O interstitial at the 180° domain wall on (100) in polar orthorhombic (Pca21) Hf0.5Zr0.5O2, reversed tetragonal distortion with in-register polar layers, layered cation order alternating along c, q = -2, site (0, 0, 0.5) of the nonpolar parent cell, 51 Å² of wall per defect | PBEsol on r²SCAN+rVV10 geometries (remark: not checked against measurements; the extra O can hold its layer partly reversed; the wall slides freely from some places; uncorrected for its images' field, which can attract the wall) | defect binding energy at the domain wall, where positive values favor binding 0.372 eV
In_Al at the 180° (21-30) domain wall in wurtzite AlN, stepped IDB* (a kink each 2½ cells), propagating through movement of those kinks, net defect charge 0, one defect in each 123 Å² of wall | r²SCAN+rVV10 (remark: not checked against measurements) | defect binding energy at the domain wall, where positive values favor binding 0.026 eV | magnitude of the defect energy difference between the two domains 0.000 eV
a vacancy of O at the 180° domain wall on (11-20) in wurtzite ZnO, the armchair inversion boundary, charge 0, one defect per 116 Å² of wall | PBEsol on r²SCAN+rVV10 geometries (remark: not checked against measurements) | defect binding energy at the domain wall, where positive values favor binding 0.101 eV | magnitude of the defect energy difference between the two domains 0.000 eV
double Mg-for-Zn substitution, as a pair, at the (21-30)-plane 180° domain wall in wurtzite ZnO, IDB*, kink density 1 per 2.5 cells, wall displacement via kink migration, defect charge state q = 0, located at (0.333, 0.667, 0) and (-0.667, -0.333, 0) in the non-polar reference (parent) cell, wall coverage one per 89 Å² | HSE06 on r²SCAN+rVV10 geometries (remark: not checked against measurements) | defect binding energy at the domain wall, where positive values favor binding 0.025 eV | magnitude of the defect energy difference between the two domains 0.000 eV
Mg in place of Al paired with a vacancy of N at the 180° domain wall on (11-20) in wurtzite AlN, the armchair inversion boundary, charge +2, defect at (0.333, 0.667, 0) and (-0.333, 0.333, 0) of the non-polar parent's cell, one defect per 107 Å² of wall | r²SCAN+rVV10 (remark: not checked against measurements; uncorrected for its images' field, which can attract the wall) | defect binding energy at the domain wall, where positive values favor binding 0.321 eV | magnitude of the defect energy difference between the two domains 0.000 eV
N in place of O at the 180° domain wall on (010) in polar orthorhombic (Pca21) HfO2, with the tetragonal pattern kept and the polar layers in register, at +1% biaxial strain across the polar axis, charge -1, defect at (0.25, 0.75, 0.25) of the non-polar parent's cell, 3-fold O site, one defect per 53 Å² of wall | r²SCAN+rVV10 (remark: not checked against measurements; uncorrected for its images' field, which can attract the wall) | defect binding energy at the domain wall, where positive values favor binding 0.084 eV | magnitude of the defect energy difference between the two domains 0.001 eV
polar orthorhombic Pca2₁ Hf0.5Zr0.5O2 with a proton bound to O at the 180° domain wall on (110), tetragonal pattern reversed, polar layers in register, cation planes ordered alternately along c, charge +1, defect at (0.25, 0.75, 0.25) (non-polar parent cell), 3-fold O site, 1 defect per 74 Å² of wall | HSE06 on r²SCAN+rVV10 geometries (remark: not checked against measurements; uncorrected for its images' field, which can attract the wall) | defect binding energy at the domain wall, where positive values favor binding 0.156 eV | magnitude of the defect energy difference between the two domains 0.001 eV
Er_Al at the 180° (11-20) domain wall in wurtzite AlN, IDB in the armchair configuration, defect charge q = 0, DW area of 107 Å² per defect | r²SCAN on r²SCAN+rVV10 geometries (remark: not checked against measurements) | defect binding energy at the domain wall, where positive values favor binding 0.032 eV | magnitude of the defect energy difference between the two domains 0.000 eV